Formula, Symmetry, Case, Theory, Remark, Result
O vacancy decorated with 2 F atoms near the amorphous HfO2/amorphous In2O3 interface, -, "within non-crystalline HfO2, 5.4 Å from interface no. 1", r²SCAN, one site in one model; not checked against measurements, binding energy (positive if bound) relative to 2 free F atoms (charge 0 before and after) 12.47 eV
NiI2/NiSi2(111) (Si-terminated), -, -, optB88-vdW//rev-vdW-DF2, the same calculation in rev-vdW-DF2 missed its lab check on binding energies, harmonic free energy of adsorption at 10 Pa (200 °C) -2.21 eV; harmonic free energy of adsorption at 10 Pa (300 °C) -1.94 eV; harmonic free energy of adsorption at 10 Pa (400 °C) -1.67 eV
a-Al2O3 (7.2 OH/nm²), -, "reaction Ru(tmm)(CO)3 → Ru(tmm)(CO)2* + CO (Ru(tmm)(CO)3 = tricarbonyl(trimethylenemethane)ruthenium) at a full inhibitor layer of bis(dimethylamino)dimethylsilane (bound by SiMe2(NMe2)2 + H* → SiC4H12N* + C2H7N; 1.8 per nm²), less one molecule per cell,, supercell area 1.11 nm², p_gas = 10 Pa", transition-state theory on ωB97M-V//r2SCAN+rVV10, not checked against measurements; an unconfirmed saddle; one patch of a glass that a learned potential made; the slab has a lower form; with estimated vibrations, Arrhenius activation energy of the reaction from the adsorbed state (250 °C) 1.67 eV; log10 of the rate constant of the reaction from the adsorbed state in s⁻¹ (250 °C) -2.7; log10 of the reverse rate constant in s⁻¹ (250 °C) 3.5; log10 of the reaction probability per collision (250 °C) -12.9
SiCl2OCH3* → CH3O* + SiCl2* on Si-terminated TaSi2(10-12), -, -, harmonic transition-state theory on optB88-vdW//rev-vdW-DF2, the same calculation in rev-vdW-DF2 missed its lab check on barriers, "log10 of the forward rate constant in s⁻¹ (200 °C) 8.9; log10 of the forward rate constant in s⁻¹ (300 °C) 9.6; log10 of the forward rate constant in s⁻¹ (400 °C) 10.1; log10 of the backward rate constant in s⁻¹ (300 °C, per site at unit coverages) 11.8"
Ru, P63/mmc, "free-standing 0.7 nm thick (10-10) film, 6 atomic layers, both faces Ru-terminated and cut 0.78 Å above the next layer, with 8.7 Cl atoms/nm² adsorbed in an ordered layer on the top face, 300 K, current along [1-210]", RPBE on rescaled r2SCAN geometries, not checked against measurements; functionals differ widely on its moments; the adsorbed atoms are so close that they probably repel and overlap, ballistic conductance per width (Fermi level shifted by -0.2 eV) 12.5 G₀/nm; ballistic conductance per width (Fermi level shifted by -0.1 eV) 13.3 G₀/nm; ballistic conductance per width (Fermi level shifted by +0.1 eV) 11.6 G₀/nm; ballistic conductance per width (Fermi level shifted by +0.2 eV) 10.8 G₀/nm
β-Si3N4(0001) substrate with 6.0 OH sites/nm² and 6.0 NH sites/nm², -, "ordered monolayer of the aminosilane C22H49NSi (O-H* + R-SiMe2(NMe2) → O-SiMe2R* + HNMe2, R = octadecyl), 1-molecule cell, 2 molecules/nm²", optB88-vdW on rev-vdW-DF2 geometries, this kind of calculation missed its lab check; such changes were mostly too negative, "change in work function on coating (the step in the vacuum level, with no band bending) -1.05 eV"
Si4O5N2 on Si(001), -, "Si dangling bond (backed by three Si, a model of the Pb1 centre) with added H near the interface, 1.1 Å into the Si from interface 2", HSE06, one site in one model; a lower structure may be missing; this method missed its lab check, binding energy (positive if bound) relative to a free H atom (charge 0 before and after) 3.33 eV; binding energy (positive if bound) relative to a free H atom (Fermi level at the VBM of Si) 3.20 eV; binding energy (positive if bound) relative to a free H atom (Fermi level at mid-gap of Si) 3.33 eV; binding energy (positive if bound) relative to a free H atom (Fermi level at the CBM of Si) 3.33 eV
β-gallia, -, "Cr-on-Ga substitution, charge 0, spin 3/2, on the Ga site with 6 O at a mean 2.00 Å, about Cs symmetry, nucleus: Ga with 6 O at 1.94 to 2.09 Å, 3.04 Å from the atom with the most spin, mean of 2 alike", PBEsol on HSE06 geometries, the isotropic part lacks core polarization, isotropic ⁶⁹Ga hyperfine coupling a 38.7 MHz; axial ⁶⁹Ga hyperfine coupling b (A∥ = a + 2b) 0.97 MHz
loss of CO from Ru(CO)2(NH3) to give Ru(CO)(NH3) in the gas phase, -, -, r2SCAN-D4//ωB97X-D3(BJ), not checked against measurements, bond dissociation energy at 0 K 2.27 eV
the second intermediate in the aqueous cleavage of the Si-N bond of Si(NH2)2(OH)-NHSiH3 (a cluster model of silicon nitride) by water (helped by ethylenediamine), -, "3 further explicit waters, etchant at 1 mol/L, associative path; at this point: adduct", B3LYP-D4/C-PCM, -, Si-N distance (bond to the leaving group) 1.743 Å
Ge + Ag system (two neutral atoms in free space), -, "most stable electronic state found, E = 0 for the dissociated atoms", scalar-relativistic Hartree-Fock, not checked against measurements, interaction energy (0.3 Å apart) 9319.0 eV; interaction energy (0.35 Å apart) 6228.1 eV; interaction energy (0.4 Å apart) 4363.8 eV; interaction energy (0.45 Å apart) 3142.5 eV; interaction energy (0.5 Å apart) 2234.0 eV; interaction energy (0.6 Å apart) 1196.1 eV
Ta in place of Li at the 180° domain wall on (11-20) in R3c LiNbO3, -, "the Y wall, charge +4, defect at (0.25, 0.25, 0.25) of the non-polar parent's rhombohedral cell, one defect per 82 Å² of wall", r2SCAN+rVV10, -, shortest bond of Ta (at its best place at the wall) 1.91 Å; Bader charge of Ta (at its best place at the wall) 3.00 e; shortest bond of Ta (in its preferred domain) 1.91 Å; Bader charge of Ta (in its preferred domain) 3.00 e